Calculated properties

Compound; Symmetry; Case; Method; Remark; Result
hydroxylated monoclinic ZrO2(001), with 7.5 bridging OH per nm²; -; "band of the bend of OH bonded to two Zr (the highest in wavenumber of 4 such; 3 modes per cell) at the reacting site before the step O-H* + SiMe3(NMe2) → O-SiMe3* + HNMe2, 1.1 nm² cell"; rev-vdW-DF2; not checked against measurements; IR intensity per cell from the dynamic dipole normal to the surface 4.1 km/mol
a-In–Ga–Zn–O with cation ratio In:Ga:Zn = 1:1:4; -; "O atom (bonded to 1 In and 2 Zn; 3.42 Å from the defect) at interstitial H (charge +1; as a hydroxyl; nearest metals Zn at 2.4 Å, Zn at 2.5 Å, Zn at 2.5 Å, Zn at 2.7 Å and In at 3.2 Å)"; HSE06 on r2SCAN geometries; "such values missed their lab check; a learned potential made the glass"; C_Q(¹⁷O) 5.58 MHz
reaction Ir(Cp)* + H* → Ir* + CpH* on Ir(100); -; -; r2SCAN+rVV10//rev-vdW-DF2; this method puts whole depositions too far uphill; ΔE_rxn (species adsorbed separately) 0.71 eV
diamond cubic Si; Fd-3m; Au on Si's site next to Sb on Si's site, charge 0, spin 1, about C3v symmetry, nucleus: Si with 4 Si at 2.36 Å, 7.69 Å from the atom with the most spin, mean of 6 alike; DD-PBE0 on HSE06 geometries; the ground state is unsure; net spin within the atom's Voronoi cell 0.015 electrons
N vacancy with 2 H atoms added near the interface between Si3N4 and Si(001); -; 3.7 Å into the amorphous Si3N4 from interface 1; DFT-r2SCAN; "one site in one model; the passivant doesn't stay bonded at the defect; not checked against measurements"; "total energy gain from adding 2 free H atoms, charge state +1 throughout 5.38 eV; binding energy of 2 H atoms with respect to free atoms, positive for bound, Fermi level at the Si valence-band edge 5.38 eV; energy to remove 2 H atoms to the free-atom limit, Fermi level at the Si midgap 5.16 eV"
a-InZnO (In:Zn = 1:2); -; "O atom (bonded to 1 In and 3 Zn; 3.70 Å from the defect) at an O vacancy holding one H (charge -1; as H on metal; the missing O was bonded to 1 In and 3 Zn; nearest metals Zn at 1.9 Å, Zn at 2.1 Å, In at 2.3 Å, Zn at 2.4 Å and Zn at 2.8 Å)"; HSE06 on r2SCAN geometries; "such values missed their lab check; a learned potential made the glass; it may ionize in a larger cell; metals trap two of the electrons, and in HSE06 such forms are almost never as stable as charge +1"; C_Q(¹⁷O) 1.76 MHz
low-cristobalite SiO2(101) (single-silanol coverage: 4.9 nm⁻²); -; "band of the O-H stretch of hydrogen-bonded OH bonded to Si (mixed with the O-H stretch of hydrogen-bonded OH bonded to Hf and Si; one mode per cell) at the reacting site after the step O-HfI3* + H2O → O-HfI2(OH)* + HI (earlier: HfI4 binds at O-H and loses I as HI), 1.6 nm² cell"; r2SCAN+rVV10; "such values missed their lab check in r2SCAN+rVV10; the product may have lower forms"; "harmonic vibrational frequency 3477 cm⁻¹; harmonic wavenumber after deuteration (H → D) 2538 cm⁻¹"
CH3CH(CH3)NCHCH3* on Co/Si-terminated CoSi2(110); -; -; detailed balance with unit sticking on r2SCAN+rVV10//rev-vdW-DF2; the same calculation in rev-vdW-DF2 missed its lab check on binding energies; "log10(k_des/s⁻¹) at 200 °C -0.6; log10(k_des/s⁻¹) at 300 °C 2.7; log10(k_des/s⁻¹) at 400 °C 5.1"